rhombohedral molybdenum disulphide, Wᵢ defect; DD-RSH-CAM (remark: a lower state may be missing; this method missed its lab check on levels); zero phonon line (electron capture at charge +2) 0.80 eV; relaxation energy (electron capture at charge +2) 0.05 eV; emission peak if radiative (electron capture at charge +2) 0.75 eV; emission width at 300 K (electron capture at charge +2) 0.12 eV
alpha-aluminum oxide, Pdᵢ defect; DD-RSH-CAM (remark: a lower state may be missing; this method missed its lab check on levels); zero phonon line (electron capture at charge +2) 5.16 eV; relaxation energy (electron capture at charge +2) 1.56 eV; mean phonon energy (electron capture at charge +2) 92 meV; lower bound on the Huang Rhys factor (electron capture at charge +2) 17.0; classical barrier to nonradiative capture (electron capture at charge +2) 2.08 eV; emission peak if radiative (electron capture at charge +2) 3.60 eV
zinc blende aluminum antimonide, Si_Al defect; DD-RSH-CAM (remark: a charge may not be stable; this method missed its lab check on levels); zero phonon line (hole capture at charge 0) 1.42 eV; relaxation energy (hole capture at charge 0) 0.15 eV; mean phonon energy (hole capture at charge 0) 30 meV; lower bound on the Huang Rhys factor (hole capture at charge 0) 4.9; classical barrier to nonradiative capture (hole capture at charge 0) 2.77 eV; emission peak if radiative (hole capture at charge 0) 1.27 eV
4H-silicon carbide, Gd_C defect, lattice site of multiplicity 2 and Wyckoff letter a, bonded to 4 Si, bond lengths averaging 1.89 Å; r2SCAN with HSE06 band edges (remark: a charge may not be stable; this method missed its lab check on levels); zero phonon line (hole capture at charge -1) 2.61 eV; relaxation energy (hole capture at charge -1) 0.23 eV; mean phonon energy (hole capture at charge -1) 76 meV; lower bound on the Huang Rhys factor (hole capture at charge -1) 3.0; classical barrier to nonradiative capture (hole capture at charge -1) 6.24 eV; emission width at 300 K (hole capture at charge -1) 0.33 eV
HZO [#2], Ti_Zr defect, alloy with an ordered atomic arrangement; r2SCAN with HSE06 band edges (remark: this method missed its lab check on levels); zero phonon line (hole capture at charge -1) 3.99 eV; relaxation energy (hole capture at charge -1) 0.89 eV; mean phonon energy (hole capture at charge -1) 72 meV; lower bound on the Huang Rhys factor (hole capture at charge -1) 12.4; classical barrier to nonradiative capture (hole capture at charge -1) 2.71 eV; emission width at 300 K (hole capture at charge -1) 0.63 eV
MgO [Fm-3m], vanadium (V, which isn't a vacancy) on Mg's site; HSE06 (remark: this method missed its lab check on levels); zero phonon line (hole capture at charge 0) 3.69 eV; relaxation energy (hole capture at charge 0) 1.24 eV; mean phonon energy (hole capture at charge 0) 77 meV; lower bound on the Huang Rhys factor (hole capture at charge 0) 16.1; classical barrier to nonradiative capture (hole capture at charge 0) 1.20 eV; emission peak if radiative (hole capture at charge 0) 2.45 eV
alpha-silicon nitride, Agᵢ defect; DD-RSH-CAM (remark: a lower state may be missing; a charge may not be stable; this method missed its lab check on levels); zero phonon line (hole capture at charge 0) 5.70 eV; relaxation energy (hole capture at charge 0) 0.80 eV; mean phonon energy (hole capture at charge 0) 76 meV; lower bound on the Huang Rhys factor (hole capture at charge 0) 10.5; classical barrier to nonradiative capture (hole capture at charge 0) 7.49 eV; emission peak if radiative (hole capture at charge 0) 4.90 eV
ferroelectric lithium niobate [#161], Cl_O defect; HSE06 (remark: this method missed its lab check on levels); zero phonon line (hole capture at charge 0) 4.54 eV; relaxation energy (hole capture at charge 0) 1.02 eV; mean phonon energy (hole capture at charge 0) 83 meV; lower bound on the Huang Rhys factor (hole capture at charge 0) 12.3; classical barrier to nonradiative capture (hole capture at charge 0) 3.05 eV; emission peak if radiative (hole capture at charge 0) 3.52 eV
YAG (YAG) [#230], Nᵢ defect; r2SCAN with HSE06 band edges (remark: a lower state may be missing); zero phonon line (hole capture at charge -1) 3.41 eV; relaxation energy (hole capture at charge -1) 1.34 eV; mean phonon energy (hole capture at charge -1) 71 meV; lower bound on the Huang Rhys factor (hole capture at charge -1) 19.0; classical barrier to nonradiative capture (hole capture at charge -1) 0.79 eV; emission width at 300 K (hole capture at charge -1) 0.78 eV
2H-molybdenum diselenide, Nᵢ defect; HSE06 (remark: a lower state may be missing; this method missed its lab check on levels); zero phonon line (electron capture at charge 0) 0.72 eV; relaxation energy (electron capture at charge 0) 0.15 eV; mean phonon energy (electron capture at charge 0) 23 meV; lower bound on the Huang Rhys factor (electron capture at charge 0) 6.6; classical barrier to nonradiative capture (electron capture at charge 0) 0.54 eV; emission peak if radiative (electron capture at charge 0) 0.57 eV
boron nitride [#216], Asᵢ defect; DD-RSH-CAM (remark: a lower state may be missing; not converged with the cell's size; the guest may have taken a host atom's site; this method missed its lab check on levels); zero phonon line (hole capture at charge 0) 3.31 eV; relaxation energy (hole capture at charge 0) 2.45 eV
wurtzite AlN [P63mc], Ce on Al's site; r2SCAN with HSE06 band edges (remark: not checked against measurements); zero phonon line (hole capture at charge 0) 2.94 eV; relaxation energy (hole capture at charge 0) 0.57 eV; mean phonon energy (hole capture at charge 0) 82 meV; lower bound on the Huang Rhys factor (hole capture at charge 0) 7.0; classical barrier to nonradiative capture (hole capture at charge 0) 2.45 eV; emission width at 300 K (hole capture at charge 0) 0.53 eV
tungstenite (tungsten disulfide) [#194], Pd_W defect; DD-RSH-CAM; zero phonon line (electron capture at charge 0) 0.95 eV
orthorhombic tantalum(V) nitride, Cuᵢ defect; DD-RSH-CAM (remark: a lower state may be missing; this method missed its lab check on levels); zero phonon line (electron capture at charge +2) 1.22 eV; relaxation energy (electron capture at charge +2) 0.69 eV; mean phonon energy (electron capture at charge +2) 59 meV; lower bound on the Huang Rhys factor (electron capture at charge +2) 11.8; classical barrier to nonradiative capture (electron capture at charge +2) 0.10 eV; emission peak if radiative (electron capture at charge +2) 0.53 eV
monoclinic arsenic selenide, Ruᵢ defect; r2SCAN+rVV10 with HSE06 band edges (remark: a lower state may be missing; a charge may not be stable); zero phonon line (electron capture at charge +1) 1.01 eV; relaxation energy (electron capture at charge +1) 0.62 eV
InAl₇N₈ [#8], Co_Al defect, ordered compound, not a random alloy, Wyckoff site 4b, 4 × N at d_avg = 1.89 Å; HSE06 (remark: this method missed its lab check on levels); zero phonon line (electron capture at charge 0) 2.49 eV; relaxation energy (electron capture at charge 0) 0.59 eV; mean phonon energy (electron capture at charge 0) 86 meV; lower bound on the Huang Rhys factor (electron capture at charge 0) 6.9; classical barrier to nonradiative capture (electron capture at charge 0) 1.51 eV; emission peak if radiative (electron capture at charge 0) 1.89 eV
zinc blende GeSi, Cd_Ge defect; DD-RSH-CAM (remark: a charge may not be stable); zero phonon line (hole capture at charge -1) 0.58 eV; relaxation energy (hole capture at charge -1) 0.08 eV; mean phonon energy (hole capture at charge -1) 40 meV; lower bound on the Huang Rhys factor (hole capture at charge -1) 2.1; classical barrier to nonradiative capture (hole capture at charge -1) 0.73 eV; emission peak if radiative (hole capture at charge -1) 0.49 eV
2H-tungsten diselenide, Bᵢ defect; HSE06 (remark: a lower state may be missing; a charge may not be stable; this method missed its lab check on levels); zero phonon line (hole capture at charge -1) 0.77 eV; relaxation energy (hole capture at charge -1) 0.28 eV; mean phonon energy (hole capture at charge -1) 56 meV; classical barrier to nonradiative capture (hole capture at charge -1) 0.22 eV; emission peak if radiative (hole capture at charge -1) 0.49 eV; emission width at 300 K (hole capture at charge -1) 0.33 eV
ferroelectric lithium tantalate [#161], Mgᵢ defect; DD-RSH-CAM (remark: a lower state may be missing; the guest may have taken a host atom's site; this method missed its lab check on levels); zero phonon line (hole capture at charge +1) 5.97 eV; relaxation energy (hole capture at charge +1) 0.92 eV; mean phonon energy (hole capture at charge +1) 95 meV; lower bound on the Huang Rhys factor (hole capture at charge +1) 9.7; classical barrier to nonradiative capture (hole capture at charge +1) 6.95 eV; emission peak if radiative (hole capture at charge +1) 5.05 eV
rutile magnesium fluoride [#136], Siᵢ defect; r2SCAN with HSE06 band edges (remark: a lower state may be missing; an unsure finite-size correction; the guest may have taken a host atom's site); zero phonon line (hole capture at charge +1) 6.42 eV; relaxation energy (hole capture at charge +1) 2.98 eV; mean phonon energy (hole capture at charge +1) 41 meV; lower bound on the Huang Rhys factor (hole capture at charge +1) 72.9; classical barrier to nonradiative capture (hole capture at charge +1) 0.99 eV; emission width at 300 K (hole capture at charge +1) 1.01 eV
monoclinic zirconium dioxide [#14], Ag_Zr defect; HSE06; zero phonon line (hole capture at charge -3) 2.81 eV; relaxation energy (hole capture at charge -3) 1.10 eV; mean phonon energy (hole capture at charge -3) 57 meV; lower bound on the Huang Rhys factor (hole capture at charge -3) 19.2; classical barrier to nonradiative capture (hole capture at charge -3) 0.67 eV; emission peak if radiative (hole capture at charge -3) 1.71 eV
diamond (carbon), Sc_C defect; DD-RSH-CAM (remark: this method missed its lab check on levels); zero phonon line (electron capture at charge 0) 3.35 eV; relaxation energy (electron capture at charge 0) 0.34 eV; mean phonon energy (electron capture at charge 0) 83 meV; classical barrier to nonradiative capture (electron capture at charge 0) 6.58 eV; emission peak if radiative (electron capture at charge 0) 3.00 eV; emission width at 300 K (electron capture at charge 0) 0.41 eV
In₄AsP₃ [#215], Cᵢ defect, alloy with an ordered atomic arrangement; DD-RSH-CAM (remark: a lower state may be missing; this method missed its lab check on levels); zero phonon line (hole capture at charge 0) 0.60 eV; relaxation energy (hole capture at charge 0) 0.31 eV; mean phonon energy (hole capture at charge 0) 60 meV; classical barrier to nonradiative capture (hole capture at charge 0) 0.06 eV
rutile TiO2 [P42/mnm], P on Ti's site; DD-RSH-CAM (remark: this method missed its lab check on levels); zero phonon line (hole capture at charge 0) 3.15 eV; relaxation energy (hole capture at charge 0) 1.01 eV; mean phonon energy (hole capture at charge 0) 79 meV; lower bound on the Huang Rhys factor (hole capture at charge 0) 12.7; classical barrier to nonradiative capture (hole capture at charge 0) 1.14 eV; emission peak if radiative (hole capture at charge 0) 2.14 eV
GeAsSe [Pnna], Sb on Se's site; r2SCAN+rVV10 with HSE06 band edges (remark: this method missed its lab check on levels); zero phonon line (hole capture at charge -1) 1.35 eV; relaxation energy (hole capture at charge -1) 0.13 eV; mean phonon energy (hole capture at charge -1) 24 meV; lower bound on the Huang Rhys factor (hole capture at charge -1) 5.4; classical barrier to nonradiative capture (hole capture at charge -1) 2.84 eV; emission width at 300 K (hole capture at charge -1) 0.20 eV
wurtzite zinc oxide, Ag_Zn defect; HSE06; zero phonon line (electron capture at charge 0) 1.42 eV; relaxation energy (electron capture at charge 0) 0.80 eV; mean phonon energy (electron capture at charge 0) 61 meV; lower bound on the Huang Rhys factor (electron capture at charge 0) 13.0; classical barrier to nonradiative capture (electron capture at charge 0) 0.12 eV; emission peak if radiative (electron capture at charge 0) 0.63 eV
α-aluminium fluoride, Crᵢ defect; r2SCAN with HSE06 band edges (remark: a lower state may be missing; an unsure finite-size correction); zero phonon line (hole capture at charge +1) 5.66 eV; relaxation energy (hole capture at charge +1) 1.73 eV; mean phonon energy (hole capture at charge +1) 59 meV; lower bound on the Huang Rhys factor (hole capture at charge +1) 29.4; classical barrier to nonradiative capture (hole capture at charge +1) 2.24 eV; emission width at 300 K (hole capture at charge +1) 0.83 eV
CuAu-ordered GaAlAs₂ [#115], Zr_Ga defect, alloy with an ordered atomic arrangement; DD-RSH-CAM (remark: this method missed its lab check on levels); zero phonon line (hole capture at charge 0) 1.27 eV; relaxation energy (hole capture at charge 0) 0.11 eV; emission peak if radiative (hole capture at charge 0) 1.17 eV; emission width at 300 K (hole capture at charge 0) 0.18 eV
ScAl₇N₈ [#8], C_N defect, ordered alloy, Wyckoff position 4b coordinated by 3 Al and 1 Sc atoms at 1.91 Å on average; r2SCAN with HSE06 band edges (remark: this method missed its lab check on levels); zero phonon line (electron capture at charge 0) 2.75 eV; relaxation energy (electron capture at charge 0) 0.71 eV; mean phonon energy (electron capture at charge 0) 68 meV; lower bound on the Huang Rhys factor (electron capture at charge 0) 10.4; classical barrier to nonradiative capture (electron capture at charge 0) 1.46 eV; emission width at 300 K (electron capture at charge 0) 0.56 eV
hexagonal cadmium selenide, Crᵢ defect; DD-RSH-CAM (remark: a lower state may be missing; this method missed its lab check on levels); zero phonon line (hole capture at charge +1) 1.37 eV; relaxation energy (hole capture at charge +1) 0.56 eV; mean phonon energy (hole capture at charge +1) 17 meV; lower bound on the Huang Rhys factor (hole capture at charge +1) 33.4; classical barrier to nonradiative capture (hole capture at charge +1) 0.29 eV; emission peak if radiative (hole capture at charge +1) 0.81 eV
cubic Y2O3 [Ia-3], W on Y's site, on the 8a site with 6 O neighbours at a mean 2.28 Å; HSE06; zero phonon line (electron capture at charge +3) 2.92 eV; relaxation energy (electron capture at charge +3) 1.14 eV; mean phonon energy (electron capture at charge +3) 81 meV; lower bound on the Huang Rhys factor (electron capture at charge +3) 14.0; classical barrier to nonradiative capture (electron capture at charge +3) 0.70 eV; emission peak if radiative (electron capture at charge +3) 1.79 eV
GaAl₇N₈ [#8], Siᵢ defect, alloy with an ordered atomic arrangement; r2SCAN with HSE06 band edges (remark: a lower state may be missing; an unsure finite-size correction); zero phonon line (hole capture at charge +3) 2.71 eV; relaxation energy (hole capture at charge +3) 2.13 eV